Computed values

- reaction Ge(SH)₄(g) + e⁻ → Ge(SH)₃⁺(g) + SH(g) + 2e⁻: B2GP-PLYP-D3(BJ)//ωB97X-D3(BJ) (remark: not checked against measurements) thermochemical threshold at 0 K 10.03 eV
- gas-phase dissociative electron attachment e⁻ + InH(NMe2) → InH⁻ + NMe2: PBE0-D3(BJ)//ωB97X-D3(BJ) (remark: not checked against measurements) thermochemical threshold at 0 K 0.67 eV
- the gas-phase dissociative ionization e⁻ + OAc → CO2 + CH3⁺ + 2 e⁻, parent molecule: the neutral radical of the acetato ligand: r2SCAN-D4//ωB97X-D3(BJ) (remark: not checked against measurements) thermochemical threshold at 0 K 9.68 eV
- electron-induced heterolytic cleavage CF₃CH₂OH → CF₂CH₂OH⁺ + F⁻ in the gas phase, parent molecule: 2,2,2-trifluoroethanol: ωB97M-V//ωB97X-D3(BJ) (remark: not checked against measurements) thermochemical threshold at 0 K 9.87 eV
- gas-phase DEA reaction C₂HCl₃ + e⁻ → CCl₂CCl + H⁻, parent molecule: trichloroethylene: r2SCAN-D4//ωB97X-D3(BJ) (remark: not checked against measurements) thermochemical threshold at 0 K 3.78 eV
- gas-phase DEA reaction B(CF₃)Cl₂ + e⁻ → B(CF₃)Cl⁻ + Cl: r2SCAN-D4//ωB97X-D3(BJ) (remark: not checked against measurements; a ground state's spin is unsure) thermochemical threshold at 0 K 3.85 eV
- gas-phase dissociative electron attachment e⁻ + AlH2(OSiMe3) → AlH(OSiMe3) + H⁻: r2SCAN-D4//ωB97X-D3(BJ) (remark: not checked against measurements) thermochemical threshold at 0 K 2.71 eV
- IrOF₃⁺ formation from gas-phase IrOF₄ (e⁻ + IrOF₄ → IrOF₃⁺ + F + 2e⁻): r2SCAN-D4//ωB97X-D3(BJ) (remark: not checked against measurements) thermochemical threshold at 0 K 13.95 eV
- gas-phase dissociative ionization e⁻ + AlMe2F → AlMe2⁺ + F + 2 e⁻: ωB97M-V//ωB97X-D3(BJ) (remark: not checked against measurements) thermochemical threshold at 0 K 12.97 eV
- gas-phase ion-pair formation e⁻ + AlMe(OSiH3) → AlMe⁺ + SiH3O⁻ + e⁻: ωB97M-V//ωB97X-D3(BJ) (remark: not checked against measurements) thermochemical threshold at 0 K 8.66 eV
- RuI₃⁺ formation from gas-phase RuI₄ (e⁻ + RuI₄ → RuI₃⁺ + I + 2e⁻): B2GP-PLYP-D3(BJ)//ωB97X-D3(BJ) (remark: not checked against measurements; includes a large, rough spin-orbit shift; a ground state's spin is unsure) thermochemical threshold at 0 K 10.50 eV
- gas-phase DEA reaction ZrHCl₂ + e⁻ → ZrHCl + Cl⁻: CCSD(T)//ωB97X-D3(BJ) (remark: not checked against measurements) thermochemical threshold at 0 K 1.87 eV
- the gas-phase dissociative ionization e⁻ + IrF2 → IrF + F⁺ + 2 e⁻: r2SCAN-D4//ωB97X-D3(BJ) (remark: not checked against measurements) thermochemical threshold at 0 K 22.29 eV
- the gas-phase ion-pair formation e⁻ + SnMe2(SiH3) → SnMe(SiH3)⁺ (rearranged) + CH3⁻ + e⁻: B2GP-PLYP-D3(BJ)//ωB97X-D3(BJ) (remark: not checked against measurements) thermochemical threshold at 0 K 8.84 eV
- the gas-phase dissociative electron attachment e⁻ + Ir(thd)(CO) → Ir(thd)⁻ + CO, thd: 2,2,6,6-tetramethyl-3,5-heptanedionato: B2GP-PLYP-D3(BJ)//ωB97X-D3(BJ) (remark: not checked against measurements; a ground state's spin is unsure; spin-contaminated) thermochemical threshold at 0 K 2.68 eV
- gas-phase dissociative ionization e⁻ + TaF5(NMe3) → TaF4(NMe3) + F⁺ + 2 e⁻: B2GP-PLYP-D3(BJ)//ωB97X-D3(BJ) (remark: not checked against measurements) thermochemical threshold at 0 K 23.67 eV
- gas-phase DEA reaction HfCl(NH₃) + e⁻ → Hf(NH₃) + Cl⁻: ωB97M-V//ωB97X-D3(BJ) (remark: not checked against measurements) thermochemical threshold at 0 K 2.03 eV
- gas-phase ion-pair formation e⁻ + HfCl4(NHMe2) → HfCl3(NHMe2)⁺ + Cl⁻ + e⁻: PBE0-D3(BJ)//ωB97X-D3(BJ) (remark: not checked against measurements) thermochemical threshold at 0 K 7.07 eV
- gas-phase DEA reaction CoFCl + e⁻ → CoCl + F⁻: PBE0-D3(BJ)//ωB97X-D3(BJ) (remark: not checked against measurements) thermochemical threshold at 0 K 1.80 eV
- gas-phase DEA reaction WCl₂(NH₂) + e⁻ → WCl(NH₂) + Cl⁻: ωB97M-V//ωB97X-D3(BJ) (remark: not checked against measurements; a ground state's spin is unsure) thermochemical threshold at 0 K 1.06 eV
- gas-phase dissociative electron attachment e⁻ + Ta(NtBu)F3 → TaF3 + NtBu⁻: ωB97M-V//ωB97X-D3(BJ) (remark: not checked against measurements) thermochemical threshold at 0 K 5.43 eV
- the gas-phase dissociative electron attachment e⁻ + SiF3(dmae) → SiF3 + dmae⁻, dmae: 2-dimethylaminoethoxo: PBE0-D3(BJ)//ωB97X-D3(BJ) (remark: not checked against measurements) thermochemical threshold at 0 K 3.66 eV
- the gas-phase dissociative electron attachment e⁻ + Fe(C4H6) → Fe⁻ + 1,3-C4H6, ligand: butadiene: B2GP-PLYP-D3(BJ)//ωB97X-D3(BJ) (remark: not checked against measurements) thermochemical threshold at 0 K 0.57 eV
- gas-phase ion-pair formation e⁻ + GaMe(NMe2) → GaMe⁺ + NMe2⁻ + e⁻: B2GP-PLYP-D3(BJ)//ωB97X-D3(BJ) (remark: not checked against measurements) thermochemical threshold at 0 K 8.93 eV
- OH⁺ + MoO₂Cl + 2e⁻ fragmentation channel of gas-phase MoO₂Cl(OH) under electron impact: ωB97M-V//ωB97X-D3(BJ) (remark: not checked against measurements) thermochemical threshold at 0 K 17.47 eV
- gas-phase DEA reaction Ta(SiH₃)Cl₄ + e⁻ → Ta(SiH₃)Cl₃⁻ + Cl: ωB97M-V//ωB97X-D3(BJ) (remark: not checked against measurements) thermochemical threshold at 0 K 1.69 eV
- the gas-phase dissociative ionization e⁻ + IrCp(C2H4) → Ir(C2H4)⁺ + Cp + 2 e⁻: B2GP-PLYP-D3(BJ)//ωB97X-D3(BJ) (remark: not checked against measurements) thermochemical threshold at 0 K 11.70 eV
- gas-phase ion-pair formation e⁻ + Se(vinyl) → Se⁻ + C2H3⁺ + e⁻: PBE0-D3(BJ)//ωB97X-D3(BJ) (remark: not checked against measurements) thermochemical threshold at 0 K 9.98 eV
- ionizing collision of an electron with a free CrF molecule yielding Cr + F⁺ + 2e: PBE0-D3(BJ)//ωB97X-D3(BJ) (remark: not checked against measurements) thermochemical threshold at 0 K 22.19 eV
- gas-phase dissociative electron attachment e⁻ + Ta(NEt)F3 → Ta(NEt)F2 + F⁻: B2GP-PLYP-D3(BJ)//ωB97X-D3(BJ) (remark: not checked against measurements) thermochemical threshold at 0 K 3.15 eV
- gas-phase dissociative attachment (e + Ga(OH) → OH + Ga⁻): r2SCAN-D4//ωB97X-D3(BJ) (remark: not checked against measurements; an atom's spin-orbit lowering may be too small) thermochemical threshold at 0 K 4.20 eV
- gas-phase dissociative ionization e⁻ + GaCl2(OPh) → GaCl(OPh) + Cl⁺ + 2 e⁻: r2SCAN-D4//ωB97X-D3(BJ) (remark: not checked against measurements) thermochemical threshold at 0 K 17.11 eV